Simulation summary

Compound & Space group & Case & Functional & Remark & Result \\
\hline
bare Cu(110) & - & surface Cu atom (bonded to 7 Cu, and to N of the adsorbate; 0.1 Å above the adsorbate-free surface's top heavy atom; one of 4 alike) beside the adsorbed product of the step N2H4 → NH2* + NH2* (N2H4 dissociates at its N-N bond), coverage 0.93 per nm² & PBEsol ΔSCF on r2SCAN+rVV10 geometries & the product may have lower forms & Cu 2p3/2 BE (vs. E$_F$, one-point calibration to experiment) 932.33 eV; Cu 2p3/2 CLS relative to the substrate component -0.48 eV \\
sphalerite ZnSe & - & substitutional Sn on the Zn site (SnZn), μ$_{tot}$(q = +2) = 0 μB, μ$_{tot}$(q = +1) = 1 μB & r2SCAN meta-GGA & such values missed their lab check & E$_{rel}$ (q = +2, from the q = +1 geometry) 0.46 eV; Huang–Rhys S of the final charge state +2 after a vertical transition at the geometry of charge state +1 21; energy of the effective phonon mode at charge +2, 1D configuration coordinate for the +2/+1 transition 21 meV; E$_{rel}$ (q = +1, from the q = +2 geometry) 0.50 eV; Huang–Rhys S of the final charge state +1 after a vertical transition at the geometry of charge state +2 24; energy of the effective phonon mode at charge +1, 1D configuration coordinate for the +2/+1 transition 20 meV \\
cubic Sc$_2$O$_3$ & Ia$\bar{3}$, no. 206 & substitutional Rh on the Sc site (RhSc), at the 8a Wyckoff position with 6 O nearest neighbours, average distance 2.12 Å & r2SCAN with HSE06 band edges & less sure for a partly filled d or f shell; the carriers may be the host's own; a charge may not be stable; the host's gap may be too narrow & E(+3/+2) - E$_{VBM}$ 0.49 eV; E$_{CBM}$ - E(+3/+2) 5.20 eV \\
a-InGaZnO (In:Ga:Zn = 2:3:1) & - & In atom (bonded to 5 O; to 6 O without the defect; 3.58 Å from the defect) at interstitial H (charge -1; as a hydroxyl; nearest metals Zn at 2.4 Å, Ga at 2.6 Å, In at 2.7 Å, In at 2.8 Å and Ga at 3.0 Å) & r2SCAN meta-GGA & such values missed their lab check, which had only other elements; a learned potential made the glass; it may ionize in a larger cell; metals trap two of the electrons, and in HSE06 such forms are almost never as stable as charge +1 & ¹¹⁵In C_Q -311 MHz; quadrupolar asymmetry parameter η$_Q$ 0.73 \\
an extra Al atom in amorphous GeSe & - & charge +2, mean over cells & r2SCAN+rVV10 on r2SCAN geometries & not checked against measurements; a learned potential made the glass; charge or spin leaves the guest in some cells; a lower path may be missing & migration barrier over 10 Å from the lowest-energy site 1.78 eV \\
polar orthorhombic Hf$_{0.5}$Zr$_{0.5}$O$_2$ (space group Pca2_1) with 6.25% of the cations replaced by Al and 3.12% of the anions replaced by Cl & - & cell and ions relaxed to zero stress, single Hf$_{15}$Zr$_{15}$Al$_2$O$_{62}$Cl$_2$ SQS cell, single-domain state, 1 along the long axis, 3 along P measured from the fluorite phase & r2SCAN meta-GGA & not checked against measurements; uncertain, as one strain is very soft & piezo coefficient d33 -2.7 pm/V; piezo coefficient d31 -10.8 pm/V; piezo coefficient d32 -2.1 pm/V; piezo coefficient d15 -10.3 pm/V; piezo coefficient d24 4.6 pm/V \\
abstraction Rh(EtCp)(CO)2(g) + OH(g) → Rh(cyclo[C(CH$_2$CH$_2$)CHCHCHCH])(CO)$_2$(g) + H$_2$O(g) & - & - & PW6B95-D3(BJ)//ωB97X-D3(BJ) & the same calculation in ωB97M-V missed its lab check on activation energies & enthalpy of the doublet transition state relative to the separated reactants at 298 K -14.8 kJ/mol \\
V_As–F complex near the interface of Al$_2$O$_3$ with As-terminated GaAs(001) & - & d = 0.7 Å into GaAs, interface 1: upper As-term. GaAs(001)/Al$_2$O$_3$ & TASK & one site in one model; shallow levels aren't counted; its depth differs with its charge & equilibrium defect charge state across the full band gap of GaAs 0.00 e \\